Relaxed structures from a DFT study of Zn on Hf's site near the interface of amorphous HfO2 on amorphous InGaZnO4

They can include metastable forms and reference structures, such as a clean host or a free molecule. Learned potentials proposed many of the starting structures, and made any amorphous part.

A periodic cell (Ga20Hf39In20O160Zn21, charge +1, net moment 1 μB), relaxed in r2SCAN:
260
Lattice="11 0 0 0 11 0 0 0 26.3517" pbc="T T T"
O 7.813 1.634 0.282
O 5.935 8.436 0.302
In 1.575 9.359 0.251
O 4.25 5.818 0.449
O 4.893 0.332 0.497
O 8.495 9.793 0.457
Ga 0.729 4.415 0.726
O 3.313 8.365 0.718
O 10.211 5.611 0.934
In 9.664 2.145 1.051
Zn 5 2.251 1.052
O 0.042 8.02 1.275
Zn 6.769 7.34 1.68
O 7.078 5.321 1.755
In 4.841 9.578 1.79
Zn 7.228 0.777 1.857
In 1.822 1.117 1.943
O 0.553 2.867 1.976
O 1.687 5.45 2.029
O 0.815 10.302 2.009
O 3.412 2.366 2.199
In 3.557 6.617 2.243
In 9.693 9.551 2.165
Ga 8.876 5.563 2.324
O 8.544 7.535 2.438
Ga 0.594 6.882 2.644
O 9.209 0.804 2.792
O 6.036 2.1 2.763
O 9.073 3.679 2.757
O 6.664 10.233 2.792
O 5.203 7.744 2.907
O 3.442 10.686 2.89
Zn 2.823 3.959 3.005
Zn 6.172 4.078 3.081
O 1.988 7.911 3.232
O 4.48 4.892 3.496
Ga 1.933 9.756 3.62
Zn 4.356 1.319 3.715
O 10.326 6.005 3.697
In 10.95 3.894 3.832
Zn 8.275 2.331 4.073
O 1.264 0.653 4.158
O 10.092 9.275 4.17
O 1.789 4.068 4.639
O 7.514 5.956 4.606
Ga 6.833 10.275 4.617
In 8.884 7.595 4.688
In 10.227 0.317 4.791
In 5.579 7.053 4.852
O 6.838 3.269 4.983
O 3.488 6.579 5.094
O 10.08 2.584 5.223
O 7.059 8.582 5.227
O 5.331 0.053 5.421
O 8.094 0.473 5.412
O 2.427 9.578 5.402
O 3.746 2.244 5.464
In 3.539 4.532 5.725
Zn 5.586 2.066 5.981
Ga 7.198 4.767 5.976
In 2.136 0.7 6.117
Ga 2.866 7.937 6.096
O 5.529 5.414 6.443
O 9.727 7.53 6.621
O 0.144 10.742 6.601
O 4.647 8.3 6.743
Ga 10.572 3.075 6.961
Zn 0.17 8.816 6.966
Ga 4.871 10.103 6.987
Ga 7.863 0.698 7.3
O 1.639 7.5 7.349
O 8.338 4.769 7.412
O 1.04 2.007 7.519
O 0.017 4.786 7.456
O 6.608 2.094 7.593
Ga 9.665 6.071 7.688
O 3.298 10.804 7.727
O 3.094 4.483 7.806
Zn 5.479 6.861 7.798
O 9.29 2.071 7.875
O 6.291 10.509 8.086
Zn 1.639 5.759 8.195
O 8.884 10.477 8.223
O 7.224 7.131 8.637
In 10.696 0.523 8.664
Zn 2.222 2.92 8.697
In 7.838 3.324 8.945
O 0.622 9.488 8.881
In 7.689 9.065 9.079
Zn 5.561 1.201 9.165
Ga 2.443 9.974 9.196
O 4.101 2.577 9.327
O 4.543 6.296 9.393
O 10.26 6.675 9.406
Ga 4.387 4.417 9.549
O 3.7 8.839 9.907
O 6.264 4.413 10.058
O 2.11 5.715 10.139
O 1.892 0.339 10.246
Ga 10.921 8.34 10.162
O 7.132 1.784 10.269
O 1.52 2.889 10.548
O 10.061 1.045 10.616
O 9.025 3.919 10.57
In 6.412 6.597 10.574
Ga 3.162 7.166 10.609
O 9.272 9.025 10.669
O 4.841 0.435 10.801
Ga 9.659 5.627 10.824
O 6.491 8.837 10.831
In 3.253 1.727 11.184
O 1.447 8.102 11.19
Ga 4.881 9.682 11.151
In 8.244 0.437 11.365
O 3.735 4.091 11.545
Ga 1.752 4.438 11.479
Zn 0.582 0.363 11.649
O 8.23 6.42 11.643
Zn 6.791 3.224 11.699
O 0.003 5.037 11.927
O 4.619 6.829 11.927
In 9.852 3.046 12.338
In 8.763 8.448 12.678
O 0.026 9.812 12.689
Ga 4.509 5.202 12.785
O 7.974 2.058 12.87
O 4.36 9.42 12.862
O 2.829 1.026 13.144
O 6.194 4.449 13.107
Ga 1.056 8.286 13.05
O 7.973 10.427 13.12
O 0.015 1.578 13.194
O 1.611 3.923 13.401
O 10.461 7.308 13.366
O 2.043 6.662 13.463
Zn 7.814 5.702 13.609
Zn 5.608 8.2 13.561
O 7.308 7.562 13.819
O 9.471 4.481 13.931
Hf 0.314 5.558 14.077
Zn 10.478 10.82 14.141
Zn 3.349 10.353 14.162
Hf 1.698 2.172 14.356
O 4.242 5.453 14.606
Hf 7.571 0.932 14.685
O 1.905 8.861 14.72
O 5.825 2.241 15.105
Hf 3.011 7.078 15.257
O 4.745 8.13 15.341
Hf 5.649 4.21 15.376
O 0.877 0.337 15.531
O 9.15 10.952 15.483
O 7.345 5.16 15.557
O 8.657 2.381 15.703
O 3.129 2.663 15.776
O 0.378 2.873 15.785
O 10.271 5.985 15.833
O 6.222 10.822 15.773
O 1.723 5.535 15.851
O 3.519 10.704 16.048
Hf 9.146 4.322 16.137
Hf 4.641 1.261 16.526
Hf 10.257 1.295 16.638
Hf 1.298 9.692 16.726
Hf 5.821 9.055 16.782
O 7.484 8.034 16.921
O 2.375 7.814 17.11
O 10.79 8.233 17.103
O 5.412 4.343 17.329
Hf 1.84 3.4 17.358
Hf 0.587 6.374 17.407
O 10.857 4.279 17.614
O 10.518 10.598 17.796
O 8.275 4.66 17.931
O 5.058 7.434 17.945
O 5.9 1.527 18.068
Hf 9.026 8.758 18.106
Hf 6.705 6.131 18.174
O 1.039 1.878 18.342
O 9.317 1.968 18.286
O 3.482 2.331 18.259
O 2.285 10.238 18.324
O 2.089 5.151 18.544
O 5.094 9.959 18.523
O 7.942 10.385 18.549
Hf 3.538 8.512 19.012
Hf 5.205 3.259 19.166
O 8.108 7.204 19.191
Hf 9.776 3.79 19.273
O 10.573 6.132 19.283
Hf 9.645 0.398 19.609
Hf 2.545 0.858 19.628
Hf 6.293 0.271 19.744
O 5.805 5.333 19.727
O 1.659 7.793 19.69
O 9.971 8.973 19.948
O 6.809 2.561 20.224
O 4.54 1.3 20.362
Hf 1.358 5.777 20.352
O 0.525 0.198 20.55
O 8.613 4.785 20.554
O 2.98 9.965 20.615
O 9.722 2.185 20.686
O 0.406 4.031 20.676
O 4.24 7.636 20.675
O 4.145 3.854 20.81
O 8.077 0.198 20.895
Hf 9.23 6.708 20.893
Hf 0.792 9.155 21.004
O 2.25 2.007 21.342
O 5.952 9.945 21.428
Hf 4.627 5.76 21.616
O 0.126 7.048 21.735
Hf 0.353 2.259 21.844
Hf 7.494 3.584 21.786
O 7.874 7.84 21.824
O 2.499 5.96 21.988
Hf 4.094 2.37 22.324
O 6.457 5.232 22.324
Hf 4.165 9.248 22.254
Hf 7.872 9.783 22.347
O 10.035 9.605 22.541
O 2.04 8.734 22.606
O 4.081 0.278 22.868
O 8.915 5.697 22.86
O 6.152 2.41 22.985
O 8.813 2.837 23.143
O 4.996 7.412 23.092
O 4.105 4.311 23.234
O 0.573 0.866 23.446
Hf 1.46 7.011 23.436
O 0.426 3.442 23.491
Hf 7.186 6.778 23.575
O 8.444 0.23 23.965
O 7.126 8.81 23.998
Hf 9.678 4.431 24.231
O 3.146 2.162 24.294
Hf 10.312 10.524 24.305
O 3.911 9.323 24.53
Hf 7.39 2.003 24.599
O 0.067 6.017 24.636
O 2.882 6.409 24.705
Hf 3.958 0.3 24.887
O 5.825 5.972 24.944
O 0.536 8.632 24.895
O 6.002 0.424 24.984
Hf 1.109 2.141 25.003
O 8.003 3.876 25.21
Hf 3.861 4.446 25.194
O 8.402 6.61 25.277
Hf 4.491 7.485 25.358
Zn 6.918 9.79 25.6
O 10.714 0.856 25.927
O 5.393 3.262 25.87
O 10.594 3.407 25.905
Hf 10.117 7.223 25.919
O 9.492 9.287 25.863
O 2.126 3.761 26.034
O 2.243 0.418 26.124
Zn 6.707 4.833 26.266

A periodic cell (Ga20Hf39In20O160Zn21, charge +1, net moment 1 μB), relaxed in r2SCAN:
260
Lattice="11 0 0 0 11 0 0 0 26.3517" pbc="T T T"
O 7.92 1.53 0.227
O 5.954 8.328 0.202
In 1.685 9.324 0.214
O 4.964 0.348 0.51
O 4.284 5.778 0.489
Ga 0.855 4.382 0.68
O 3.385 8.273 0.719
O 10.373 5.621 0.927
In 9.723 2.162 1.046
Zn 5.14 2.263 1.068
O 0.169 8.003 1.117
O 7.577 9.96 1.379
Zn 6.909 7.369 1.576
O 7.164 5.36 1.689
In 4.935 9.591 1.725
In 9.651 9.603 1.808
O 0.751 10.332 1.843
Zn 7.217 0.728 1.874
In 1.903 1.061 1.899
O 1.881 5.435 1.926
O 0.705 2.874 1.978
O 3.592 2.22 2.252
Ga 8.974 5.538 2.265
O 8.707 7.497 2.275
Ga 0.613 6.789 2.427
O 6.506 2.404 2.507
In 3.595 6.735 2.462
O 9.229 0.831 2.683
O 9.197 3.688 2.721
O 5.381 7.805 2.84
O 3.269 10.457 2.789
Zn 2.912 3.859 2.897
Zn 6.232 4.246 3.047
O 1.895 7.857 3.181
O 5.927 10.901 3.281
O 4.496 4.904 3.471
O 10.432 5.978 3.63
Ga 1.64 9.675 3.553
Zn 4.281 0.958 3.686
In 0.075 3.894 3.834
Zn 8.134 2.435 3.904
O 10.284 9.328 3.881
O 1.241 0.64 4.075
O 7.66 6.043 4.533
In 9.13 7.654 4.515
In 10.204 0.378 4.601
O 1.968 4.114 4.579
In 5.821 7.293 4.825
Ga 6.87 10.456 4.782
O 3.678 6.861 4.883
O 6.747 3.359 5.027
O 7.332 8.739 4.994
O 8.174 0.752 5.228
O 10.224 2.634 5.216
O 3.742 1.769 5.351
O 2.107 9.489 5.402
In 3.663 4.842 5.559
Ga 7.265 4.879 5.914
In 2.038 0.647 6.083
Zn 5.415 2.2 6.069
Ga 2.991 8.041 6.082
O 5.946 0.125 6.249
O 5.634 5.674 6.32
O 9.92 7.534 6.473
O 10.98 10.744 6.489
O 4.768 8.476 6.667
Zn 0.39 8.807 6.796
Ga 10.639 3.069 6.964
Ga 7.738 0.997 7.092
O 0.082 4.787 7.426
O 8.346 4.911 7.398
O 1.833 7.439 7.353
Ga 4.889 10.163 7.42
O 1.008 1.932 7.605
O 3.297 4.515 7.57
Ga 9.77 6.12 7.595
O 6.466 2.266 7.684
O 3.151 10.727 7.691
O 9.195 2.18 7.775
Zn 5.533 6.997 7.764
O 8.466 10.593 8.033
Zn 1.751 5.626 8.096
In 10.403 0.394 8.439
O 7.196 7.276 8.684
O 0.604 9.534 8.831
In 7.797 3.477 8.93
O 5.768 10.424 8.981
Zn 2.021 2.275 9.172
In 7.559 9.202 9.249
Ga 2.391 10.003 9.246
Ga 4.199 4.532 9.273
O 4.502 6.442 9.272
O 10.266 6.688 9.335
Zn 5.493 1.38 9.432
O 3.935 2.673 9.541
O 6.098 4.479 10.009
O 3.645 8.903 9.998
O 2.394 5.391 10.101
Ga 10.899 8.35 10.087
O 2.148 0.468 10.277
O 7.166 1.957 10.266
O 10.092 0.926 10.403
O 9.024 3.971 10.584
In 6.334 6.597 10.563
Ga 3.15 7.137 10.554
O 9.267 9.046 10.599
Ga 9.637 5.695 10.782
O 1.344 2.753 10.951
O 1.396 7.895 11.077
O 6.477 8.775 11.073
Ga 4.905 9.823 11.126
O 5.048 0.648 11.285
In 8.306 0.644 11.351
Zn 0.648 0.604 11.559
In 3.39 1.832 11.572
Ga 1.705 4.408 11.642
O 8.187 6.438 11.619
Zn 6.76 3.334 11.701
O 0.002 5.21 11.911
O 4.544 6.74 11.885
O 3.501 3.915 12.128
In 9.865 3.219 12.444
O 0.28 9.93 12.546
In 8.583 8.441 12.554
O 4.224 9.396 12.801
O 7.928 2.158 12.874
Ga 4.467 5.218 12.891
Ga 1.058 8.309 12.969
O 8.037 10.49 13.007
O 6.193 4.519 13.147
O 10.781 1.543 13.19
O 2.647 0.999 13.32
O 2.014 6.674 13.447
O 10.389 7.472 13.37
Zn 5.518 8.239 13.502
O 1.181 3.904 13.589
Zn 7.769 5.779 13.72
O 7.219 7.61 13.844
Zn 10.293 10.701 13.948
O 9.39 4.586 13.986
Hf 0.223 5.707 14.133
Zn 3.272 10.311 14.163
Hf 1.438 2.109 14.462
Hf 7.42 0.946 14.606
O 4.263 5.499 14.721
O 1.85 8.838 14.74
O 5.655 2.238 15.064
Hf 2.991 7.117 15.27
O 4.716 8.196 15.336
Hf 5.676 4.216 15.396
O 8.97 10.854 15.36
O 0.679 0.295 15.5
O 8.434 2.334 15.694
O 7.351 5.179 15.684
O 6.095 10.809 15.722
O 2.887 2.598 15.845
O 1.652 5.637 15.832
O 0.096 2.775 15.928
O 10.201 5.984 15.923
O 3.345 10.72 16.065
Hf 9.194 4.236 16.201
Hf 10.001 1.13 16.546
Hf 4.535 1.238 16.523
Hf 1.31 9.717 16.712
Hf 5.862 9.016 16.774
O 7.518 7.976 16.925
O 2.409 7.833 17.142
O 10.814 8.227 17.131
O 5.393 4.275 17.337
Hf 1.774 3.326 17.48
Hf 0.607 6.382 17.45
O 10.892 4.308 17.665
O 10.495 10.574 17.791
O 5.098 7.391 17.922
O 5.88 1.466 18.035
O 8.31 4.576 17.975
Hf 6.754 6.082 18.13
Hf 9.043 8.702 18.126
O 9.327 1.943 18.267
O 3.487 2.252 18.259
O 2.252 10.23 18.361
O 5.094 9.915 18.499
O 7.946 10.345 18.508
O 2.12 5.115 18.564
O 1.044 1.951 18.663
Hf 3.553 8.478 19
Hf 5.235 3.199 19.141
O 8.133 7.141 19.2
Hf 9.825 3.729 19.303
O 10.597 6.106 19.333
Hf 9.691 0.367 19.608
Hf 6.324 0.219 19.717
Hf 2.571 0.817 19.671
O 5.857 5.277 19.711
O 1.68 7.744 19.7
O 9.978 8.937 19.967
O 6.834 2.495 20.211
O 4.572 1.249 20.369
Hf 1.386 5.724 20.381
O 0.531 0.13 20.611
O 8.652 4.724 20.581
O 3.022 9.91 20.622
O 9.745 2.13 20.69
O 0.425 3.997 20.743
O 4.285 7.585 20.66
O 4.156 3.806 20.763
O 8.112 0.131 20.87
Hf 9.254 6.647 20.916
Hf 0.806 9.093 21.026
O 2.285 1.932 21.41
O 5.988 9.886 21.398
Hf 4.676 5.701 21.554
Hf 7.515 3.524 21.776
O 0.159 7 21.762
O 7.875 7.77 21.844
Hf 0.374 2.177 21.863
O 2.555 5.924 21.994
Hf 4.201 9.204 22.235
Hf 4.147 2.296 22.285
O 6.481 5.181 22.343
Hf 7.908 9.732 22.347
O 2.091 8.673 22.593
O 10.049 9.511 22.586
O 4.168 0.219 22.867
O 8.934 5.663 22.887
O 6.199 2.342 22.986
O 8.859 2.802 23.111
O 5.032 7.361 23.119
O 4.15 4.247 23.155
Hf 1.507 6.964 23.445
O 0.589 0.787 23.469
O 0.485 3.377 23.502
Hf 7.212 6.742 23.585
O 8.487 0.184 23.912
O 7.169 8.768 24.019
Hf 9.753 4.372 24.212
O 3.258 2.131 24.286
Hf 10.326 10.41 24.377
O 3.891 9.292 24.537
Hf 7.454 1.891 24.574
O 0.067 6.009 24.593
O 2.909 6.305 24.752
Hf 4.076 0.267 24.885
O 0.614 8.607 24.857
O 6.123 0.275 25.026
Hf 1.169 2.052 24.999
O 5.75 5.848 25
Hf 3.941 4.33 25.082
O 8.124 3.748 25.245
O 8.377 6.512 25.315
Hf 4.493 7.482 25.317
O 5.477 3.225 25.837
Zn 7.328 9.62 25.756
O 10.757 0.816 25.928
O 10.688 3.374 25.907
Hf 10.121 7.274 25.857
O 9.36 9.246 25.91
O 2.234 3.676 26.014
O 2.325 0.393 26.079
Zn 6.855 4.761 26.227

A periodic cell (Ga20Hf39In20O160Zn21, charge +2), relaxed in r2SCAN:
260
Lattice="11 0 0 0 11 0 0 0 26.3517" pbc="T T T"
O 7.827 1.518 0.222
In 1.622 9.34 0.194
O 5.949 8.449 0.275
O 8.482 9.694 0.388
O 4.975 0.253 0.535
O 4.309 5.804 0.453
Ga 0.765 4.34 0.711
O 3.328 8.305 0.68
O 10.269 5.566 0.934
In 9.692 2.047 1.002
Zn 5.117 2.161 0.991
O 0.106 7.968 1.191
Zn 6.855 7.344 1.571
O 7.14 5.338 1.678
In 4.78 9.558 1.777
Zn 7.236 0.727 1.864
O 0.842 10.261 1.939
In 1.91 1.048 1.966
O 0.607 2.795 1.969
O 1.754 5.366 1.998
In 9.781 9.511 2.058
O 3.541 2.275 2.17
In 3.576 6.624 2.248
Ga 8.916 5.505 2.315
O 8.617 7.526 2.383
Ga 0.616 6.791 2.538
O 9.204 0.615 2.61
O 6.24 2.277 2.716
O 9.104 3.605 2.744
O 5.293 7.734 2.827
Zn 2.883 3.85 2.95
Zn 6.141 4.204 2.951
O 3.358 10.556 2.955
O 6.181 10.643 3.11
O 1.974 7.84 3.166
O 4.464 4.91 3.508
Zn 4.543 1.161 3.572
O 10.377 5.938 3.65
Ga 1.798 9.657 3.619
In 0.027 3.841 3.814
Zn 8.063 2.446 3.994
O 1.218 0.624 4.108
O 10.238 9.256 4.079
O 7.602 5.942 4.52
In 10.197 0.357 4.647
O 1.906 4.03 4.617
In 9.023 7.579 4.605
In 5.704 7.175 4.791
Ga 6.871 10.348 4.778
O 3.592 6.793 5.01
O 7.219 8.617 5.107
O 8.154 0.69 5.209
O 10.171 2.602 5.218
O 6.752 3.271 5.175
O 3.776 1.798 5.286
O 2.115 9.464 5.467
In 3.6 4.78 5.603
Ga 7.229 4.842 5.952
In 2.077 0.669 6.067
Zn 5.387 2.165 6.132
O 5.932 0.075 6.221
Ga 2.962 7.999 6.19
O 5.598 5.618 6.362
O 9.879 7.508 6.523
O 10.99 10.745 6.519
O 4.722 8.45 6.752
Zn 0.344 8.805 6.789
Ga 10.623 3.057 6.957
Ga 7.725 0.96 7.074
O 8.315 4.894 7.437
O 1.765 7.449 7.448
Ga 4.885 10.144 7.432
O 0.045 4.767 7.461
O 1.008 1.941 7.589
O 3.24 4.488 7.625
Ga 9.737 6.099 7.643
O 3.17 10.785 7.708
O 6.428 2.172 7.755
O 9.166 2.162 7.761
Zn 5.544 6.974 7.771
O 8.458 10.573 8.033
Zn 1.704 5.62 8.138
In 10.396 0.396 8.441
O 7.21 7.245 8.698
In 7.794 3.446 8.941
O 0.586 9.553 8.852
O 5.757 10.395 9.02
Zn 2.018 2.296 9.152
In 7.582 9.169 9.247
Ga 2.37 10.024 9.231
Ga 4.184 4.531 9.3
O 4.511 6.435 9.306
Zn 5.502 1.387 9.436
O 10.256 6.685 9.368
O 3.937 2.664 9.552
O 6.094 4.462 10.023
O 3.62 8.906 9.975
O 2.386 5.411 10.129
Ga 10.9 8.352 10.095
O 2.141 0.479 10.28
O 7.16 1.943 10.299
O 10.091 0.958 10.397
O 8.983 3.978 10.617
In 6.341 6.572 10.567
Ga 3.142 7.149 10.555
O 9.267 9.057 10.61
Ga 9.619 5.697 10.807
O 1.357 2.773 10.939
Ga 4.929 9.829 11.011
O 1.395 7.907 11.092
O 6.472 8.748 11.077
O 5.036 0.655 11.254
In 8.328 0.639 11.364
Zn 0.642 0.611 11.549
In 3.372 1.85 11.563
O 8.18 6.452 11.65
Zn 6.782 3.357 11.714
Ga 1.703 4.422 11.655
O 10.988 5.208 11.923
O 4.548 6.79 11.926
O 3.517 3.937 12.113
In 9.859 3.231 12.461
O 0.256 9.94 12.539
In 8.597 8.458 12.571
O 4.294 9.506 12.757
O 7.936 2.166 12.882
Ga 4.469 5.234 12.898
Ga 1.05 8.326 12.97
O 8.015 10.494 13.01
O 10.794 1.556 13.179
O 6.201 4.55 13.152
O 2.662 1.014 13.317
O 2.012 6.686 13.449
O 10.388 7.484 13.379
Zn 5.516 8.247 13.396
O 1.198 3.921 13.585
Zn 7.766 5.809 13.738
O 7.205 7.645 13.858
O 9.384 4.603 13.997
Zn 10.31 10.719 13.958
Hf 0.223 5.718 14.137
Zn 3.278 10.321 14.146
Hf 1.448 2.126 14.456
Hf 7.423 0.964 14.604
O 4.257 5.5 14.727
O 1.873 8.866 14.708
O 5.658 2.256 15.05
O 4.731 8.211 15.24
Hf 2.996 7.123 15.256
Hf 5.684 4.231 15.394
O 8.978 10.875 15.355
O 0.693 0.319 15.486
O 8.433 2.357 15.691
O 7.349 5.218 15.701
O 6.094 10.834 15.711
O 2.894 2.611 15.837
O 1.654 5.65 15.827
O 0.099 2.801 15.91
O 10.2 6.01 15.92
O 3.365 10.723 16.051
Hf 9.2 4.254 16.198
Hf 10.01 1.157 16.536
Hf 4.529 1.263 16.506
Hf 5.856 9.033 16.721
Hf 1.322 9.745 16.703
O 7.517 8.02 16.898
O 2.415 7.865 17.115
O 10.823 8.26 17.099
O 5.389 4.274 17.328
Hf 0.609 6.415 17.44
Hf 1.785 3.362 17.468
O 10.899 4.333 17.65
O 5.076 7.406 17.843
O 10.519 10.607 17.776
O 5.864 1.474 18.026
O 8.314 4.597 17.969
Hf 6.782 6.094 18.099
Hf 9.053 8.743 18.097
O 9.342 1.974 18.251
O 3.492 2.281 18.255
O 2.274 10.267 18.344
O 2.132 5.143 18.549
O 5.13 9.911 18.484
O 7.973 10.391 18.494
O 1.054 1.992 18.656
Hf 3.552 8.509 18.98
Hf 5.232 3.228 19.147
O 8.146 7.168 19.16
Hf 9.84 3.757 19.294
O 10.61 6.133 19.308
Hf 9.704 0.397 19.595
Hf 6.333 0.246 19.71
Hf 2.58 0.85 19.676
O 5.861 5.307 19.674
O 1.683 7.772 19.672
O 9.998 8.961 19.925
O 6.856 2.521 20.166
O 4.584 1.277 20.363
Hf 1.402 5.76 20.364
O 0.551 0.164 20.59
O 8.668 4.762 20.559
O 4.292 7.605 20.619
O 3.025 9.931 20.605
O 9.759 2.16 20.672
O 0.433 4.038 20.732
O 4.19 3.836 20.791
O 8.12 0.16 20.856
Hf 9.268 6.682 20.89
Hf 0.81 9.126 21.006
O 2.3 1.99 21.392
O 5.987 9.93 21.401
Hf 4.683 5.746 21.57
Hf 7.525 3.55 21.74
O 0.17 7.024 21.738
Hf 0.39 2.23 21.846
O 7.895 7.816 21.801
O 2.563 5.95 21.981
Hf 4.199 9.233 22.237
Hf 4.146 2.353 22.324
O 6.508 5.22 22.295
Hf 7.91 9.759 22.325
O 10.085 9.54 22.506
O 2.087 8.706 22.594
O 4.101 0.251 22.851
O 6.207 2.415 22.935
O 8.966 5.7 22.87
O 8.88 2.818 23.07
O 5.026 7.386 23.065
O 4.154 4.293 23.213
O 0.642 0.819 23.433
Hf 1.504 6.985 23.431
O 0.49 3.391 23.502
Hf 7.237 6.762 23.559
O 8.55 0.201 23.891
O 7.17 8.788 23.987
Hf 9.735 4.374 24.198
O 3.236 2.143 24.306
Hf 10.388 10.46 24.266
Hf 7.469 1.91 24.524
O 3.964 9.309 24.52
O 0.105 5.971 24.617
O 6.076 0.425 24.748
O 2.921 6.375 24.712
Hf 4.07 0.287 24.9
O 5.838 5.942 24.914
O 0.575 8.588 24.854
Hf 1.178 2.075 25.003
O 8.07 3.798 25.178
Hf 3.895 4.412 25.172
O 8.402 6.548 25.299
Hf 4.526 7.475 25.338
Zn 6.882 9.839 25.564
O 9.506 9.223 25.804
O 10.775 0.776 25.898
O 5.429 3.278 25.874
O 10.633 3.334 25.895
Hf 10.142 7.173 25.883
O 2.17 3.716 26.02
O 2.316 0.397 26.117
Zn 6.79 4.793 26.192
